Computed values

AgInTe2 (space group I-42d), Mn substituting for Ag, 1 in 8 by PBEsol => total spin moment ms of the cell 4.081 μB, maximum local spin moment 3.941 μB
Sc₂AsSb(110) slab (space group P4/mmm), 14.0 Å film by HISS+SOC (remark: doubtful: it includes the strain energy of another functional's geometry) => E_surf 0.57 J m-2
Mg2RhAl4Ge2 (space group C2/m), neutral Rh interstitial, 36-atom cell by mBEEF => electronic density of states near the Fermi level (within about 0.4 eV) 0.201 states/eV per atom
TiCeGe(100) slab (space group I4/mmm), 8.0 Å film by PBEsol => calculated band gap 0.00 eV; vs experiment: bulk TiCeGe (tetragonal, P4/nmm): band gap 0 eV (a metal, no gap)